First-principles data

With SevenNet-l3i5+D3(BJ) (machine-learned potential), we obtain for SiGe₃O₈ in Cc, No. 9 an energy of mixing from SiO2 and GeO2 in the C2/c structure of 8.578 meV/atom.